Bi$_2$B$_8$O$_{15}$ in P$\bar{1}$
functional: G₀W₀@r2SCAN (with r2SCAN's spin-orbit coupling added)
calculated least direct gap by G0W0 with spin-orbit coupling: 6.44 eV
calculated excess of the least direct gap over the band gap by G0W0 with spin-orbit coupling: 0.27 eV

Si: silicon with 1 Ga, 1 N and 2 H added, and 1 Si removed, structure 912d5f
functional: DFT-r2SCAN
energy from the start: -0.27 eV

TaN in P$\bar{6}$2m
functional: r2SCAN+rVV10
net moment: 0.00 μB/atom

inverse perovskite BaLiF$_3$
functional: r2SCAN+rVV10
volume: 12.4 Å³/atom

dilute solid solution of thallium in copper held at 250 °C and +0.4 GPa
functional: our DFT code (LDA)
remark: positive pressure is hydrostatic tension
solute-vacancy binding energy: 0.475 eV
solute's relaxation volume: 11.8 Å³
activation energy of the solute's diffusion: 1.72 eV
log10 of the solute's D in cm²/s: -18.57

BePt$_2$ in Fm$\bar{3}$m
functional: DFT-PBE
energy of formation: -0.50 eV/atom

C: diamond with 1 S, 2 Si and 1 H added, and 3 C removed, in charge state −1, structure ba7e73
functional: our DFT code (PBEsol)
energy from the start: -7.01 eV

MgPt3B in P4mm
functional: DFT-r2SCAN
energy of formation: -0.54 eV/atom

WLaN$_3$ in Pna2$_1$
functional: r2SCAN+rVV10
energy of formation: -1.28 eV/atom

Na2SnSe2 in Pnma, interstitial H
functional: the study of a defect in HSE06 (on r2SCAN+rVV10's structures)
defect's donor level by HSE06, below the conduction-band bottom: 0.78 eV
defect's deepest level by HSE06, from the nearer band edge: 0.78 eV

WS$_2$ with 10^19.7 niobium dopant atoms per cubic centimetre, synthesized at 900 °C with the anion share set to 0.6
functional: VASP (PBEsol with hybrid band edges)
log10 of the holes per cm³: 18.52
acceptor level: 0.186 eV
supersaturation: -0.389 eV

850 °C-grown Ge with 10^19.8/cm³ Ga doping
functional: VASP (PBEsol)
log10 of the holes per cm³: 19.80